We ran r2SCAN+rVV10 on Ba2HgS3 (Pnma) and found that its electron effective mass is 0.34 electron masses.

When EuNi2Si2N (I4/mmm) is calculated with DFT (r2SCAN), the formation energy is -0.89 eV per atom.

When Ba3Ga2Ge2 (Immm) is calculated with DFT (r2SCAN), the formation energy is -0.68 eV per atom.

We ran DFT (r2SCAN) on Tm2Co3Si5 (C2/c) (remark: 4f moments left out) and found that its log moment slope with log volume is 5.08 and its hydrostatic bulk modulus is 154 GPa.

We ran DFT (r2SCAN) on Ca3Ag3Sn (C2/m) and found that its nearest neighbours (Ag–Sn) is 2.75 Å, its nearest neighbours (Ag–Ag) is 2.76 Å and its nearest neighbours (Ca–Ag) is 3.17 Å.

When Rh13Pt3 (Amm2) is calculated with DFT (r2SCAN), the electrons per atom (filled shells, Rh 4d) is 8.1, the band centre from the Fermi level (filled shells, Rh 4d) is -3.06 eV, the electrons per atom (filled shells, Pt 5d) is 8.8 and the band centre from the Fermi level (filled shells, Pt 5d) is -4.01 eV.

We ran hybrid DFT (HSE06) on Ge3SiO8 (P3221) and found that its theoretical least direct gap is 5.88 eV and its theoretical band gap with spin-orbit coupling is 5.85 eV.

When the 99Ru Mössbauer spectrum of LiCoRuF6 (P-31c) is calculated with DFT (r2SCAN), the isomer shift against Ru metal (Ru) is -0.81 mm/s, the quadrupole coupling (Ru) is 1.47 mm/s, the field gradient Vzz (Ru) is 19.0 ×10²¹ V/m² and the field gradient's asymmetry (Ru) is 0.00.

When Zr2PdAu3Al2 (P3m1) is calculated with DFT (r2SCAN), the plasma frequency is 3.16 eV, the rms Fermi velocity is 3.79 ×10⁵ m/s, the resistivity times mean free path is 20.4 ×10⁻¹⁶ Ω m², the lowest plasma frequency is 2.02 eV, the highest plasma frequency is 3.59 eV and the resistivity times mean free path along best axis is 16.7 ×10⁻¹⁶ Ω m².

When HfNb2In (P4/mmm) is calculated with DFT (r2SCAN), the field gradient Vzz (Hf) is -22.7 ×10²¹ V/m², the field gradient's asymmetry (Hf) is 0.00, the quadrupole coupling size (Hf) is 1848 MHz, the highest NQR line (Hf) is 396 MHz, the field gradient Vzz (Nb) is 3.98 ×10²¹ V/m² and the field gradient's asymmetry (Nb) is 0.28.

When CsSnI2Br perovskite (P4/mmm) is calculated with r2SCAN+rVV10, the nearest neighbours (Sn–Br) is 2.88 Å, the nearest neighbours (Sn–I) is 3.09 Å and the nearest neighbours (Cs–I) is 4.22 Å.

We ran r2SCAN+U on InPuF6 (Fm-3m) and found that its nearest neighbours (In–F) is 2.08 Å and its nearest neighbours (Pu–F) is 2.29 Å.